We ran HSE on conduction-band electrons in erbium trichloride (C2/m) and found that its Seebeck coefficient S at room temperature and doping concentration 1e+18 cm⁻³ is -599 μV/K, its Seebeck coefficient S at room temperature and doping concentration 1e+19 cm⁻³ is -403 μV/K, its Seebeck coefficient S at room temperature and doping concentration 1e+20 cm⁻³ is -226 μV/K and its Seebeck coefficient S at room temperature and doping concentration 1e+21 cm⁻³ is -82 μV/K.

We ran HSE06 + SOC on holes in Sb2O(SO4)(TeO3) (P-1) and found that its Seebeck coefficient S at room temperature and doping concentration 1e+18 cm⁻³ is 566 μV/K, its Seebeck coefficient S at room temperature and doping concentration 1e+19 cm⁻³ is 370 μV/K, its Seebeck coefficient S at room temperature and doping concentration 1e+20 cm⁻³ is 188 μV/K and its Seebeck coefficient S at room temperature and doping concentration 1e+21 cm⁻³ is 87 μV/K.